DFT results

Within LAK on r2SCAN geometries, an O atom (bonded to 1 Ga and 2 Zn; 2.39 Å from the defect) at interstitial H (charge -1; as a hydroxyl; nearest metals Ga at 2.5 Å, Zn at 2.6 Å, Ga at 2.7 Å, Zn at 2.7 Å and Zn at 2.7 Å) in amorphous Ga-Zn oxide (Ga:Zn = 1:2) (remark: such values missed their lab check; a learned potential made the glass; metals trap two of the electrons, and in HSE06 such forms are almost never as stable as charge +1) is found to have a quadrupole coupling C_Q of ¹⁷O of 4.07 MHz.
the surface reaction Ir(CO)3_ads → Ir(CO)2_ads + CO_ads over Ir(100) was studied in optB88-vdW//rev-vdW-DF2 (remark: this method puts whole depositions too far uphill), where its reaction energy (each species adsorbed separately) equals -0.30 eV.
A Zn atom (with a share of the trapped electrons; neighbours O at 1.98, 1.98 and 2.18 Å; nearest metal In at 2.58 Å; 1.77 Å from the defect) at an O vacancy (charge 0; the missing O was bonded to 3 In and 1 Zn; nearest metals Zn at 1.8 Å, In at 1.8 Å, In at 2.5 Å, In at 2.7 Å and Zn at 3.8 Å) in amorphous In-Zn-O with In:Zn = 2:1 was studied in r2SCAN meta-GGA (remark: a learned potential made the glass), where its gain of s electrons in the atom's sphere (relative to the same atom without the defect) equals 0.05.
the gas-phase dissociative electron attachment e⁻ + Mo(C2Me2)(CO)5 → Mo(C2Me2)(CO)4⁻ + CO (C2Me2: 2-butyne) was studied in ωB97M-V//ωB97X-D3(BJ) (remark: not checked against measurements), where its thermochemical threshold energy at 0 K equals 0.13 eV.
Within DFT (PBEsol), perovskite-phase PbTiO3 ((111) film at +2% biaxial strain, space group Cm, pseudocubic axes a ≤ b ≤ c) (remark: the same calculation in r2SCAN+rVV10 missed its lab check; the cell is polar, so this may be a frozen ferroelectric's response; r2SCAN+rVV10 missed a lab check of how strain shifts anatase's soft mode) is found to have a soft-mode frequency along a of 56 cm-1, a soft-mode frequency along b of 56 cm-1, a soft-mode frequency along c of 79 cm-1, a soft-mode share of the ionic permittivity along a of 0.58, a soft-mode share of the ionic permittivity along b of 0.58 and a soft-mode share of the ionic permittivity along c of 0.51.
The recoil ejection of Mo from the surface of monolayer MoS2 containing Cl_S substitutional defects at 2.9 nm⁻² (kick along the outward normal to the Mo atom, which has 4 Mo-S and 2 Mo-Cl bonds to the surface and lies 1.90 Å below the highest atom, 1.40 nm² cell at 0 K, one trajectory after a recoil of 12.14 eV, the departing fragment being the kicked atoms with any ligands that hung on them, less any that have broken away) was studied in r2SCAN molecular dynamics, where its kinetic energy of the departing fragment along the normal (at 140.9 fs) equals 1.57 eV, its kinetic energy of the departing fragment along the normal (at 174.57 fs) equals 1.08 eV, its kinetic energy of the departing fragment along the normal (at 211.35 fs) equals 0.41 eV, its kinetic energy of the departing fragment along the normal (at 307.38 fs) equals 0.47 eV, its kinetic energy of the departing fragment along the normal (at 369.62 fs) equals 0.67 eV and its kinetic energy of the departing fragment along the normal (at 407.02 fs) equals 1.52 eV.
an unsupported orthorhombic GeO2(110) film (α-PbO2 type, Pbcn, 4 cation layers) (indexed on a 4.3 × 5.3 × 4.8 Å cell, with 2 HF taken up on each face per 33 Å² cell) was studied in r2SCAN+rVV10 (remark: not checked against measurements), where its mean bond length of F bound to 1 cation (at the surface) equals 1.77 Å, its mean Bader charge of F bound to 1 cation (at the surface) equals -0.73 e, its mean bond length of O bound to 3 cations (at the surface) equals 1.89 Å, its mean Bader charge of O bound to 3 cations (at the surface) equals -1.29 e, its mean bond length of OH bound to 2 cations (at the surface) equals 1.91 Å and its mean Bader charge of OH bound to 2 cations (at the surface) equals -0.59 e.
an isolated Fe adatom at the A-type step (square microfacet) of Rh(111) was studied in DFT (PBEsol), where its energy at the step's foot relative to the terrace equals -1.020 eV.